Computed values

compound & symmetry & system & functional & remark & magnetization M [μB per atom] \\
\hline
Ta4Rh & - & (110) film, about 10 Å thick ({310} on the underlying cubic axes), with V for the outermost Ta & hybrid DFT (HSE06) & - & 0.64 \\
alpha-Sr2VO4 & I4/mmm & (100) surface, 3.8 Å film & r²SCAN+rVV10 & - & 0.14 \\
Pt3Ni5 & R3m & (11-20) surface, 5.3 Å film & DFT (r2SCAN) & - & 0.68 \\
Mn5Ge & - & (100) film, about 7 Å thick, with Cu for the outermost Mn & DFT (r2SCAN) & - & 1.33 \\
AlCuCo & P2$_{1}$/m & - & hybrid DFT (HSE06) & - & 0.59 \\
(10$\bar{1}$0) CrHf$_{2}$B$_{6}$ surface & P6/mmm & 9.2 Å film & hybrid DFT (HSE06) & - & 0.19 \\
(0001) Ni$_{3}$Mn surface & P6$_{3}$/mmc & 4.0 Å film & AM05 & - & 1.38 \\
(001) GdP$_{5}$ surface & P2$_{1}$/m & 15.5 Å film & DFT (PBEsol) & doubtful: the cells may differ in a second way, such as a distortion that only some of them made, so their differences needn't come from the stated change & 1.17 \\
(110) RhIr$_{2}$Fe surface & Pmm2 & 8.7 Å film & hybrid DFT (HSE06) & not the ground state & 0.95 \\
RuCu$_{3}$Ag$_{4}$Co$_{4}$ & Cm & - & DFT (PBEsol) & - & 0.63 \\
Fe5Si & P2/m & - & DFT (PBEsol) & - & 1.36 \\
Ti2FeIr2PdZnGa & I212121 & - & vdW-DF-cx & - & 0.04 \\
PdCo$_{3}$ & - & (0001)-oriented film, about 8 Å thick, with Ni for the outermost Pd & DFT (LDA) & - & 1.39 \\
CoNi3 & P-6m2 & (11-20) surface, 3.7 Å film & DFT (r2SCAN) & - & 1.11 \\
(110) Mn$_{2}$VNb surface & P4/mmm & 8.3 Å film & DFT (PBEsol) & doubtful & 0.20 \\
(001) CrBr$_{2}$ surface & P4$_{2}$/mnm & 7.5 Å film & HISS & - & 1.33 \\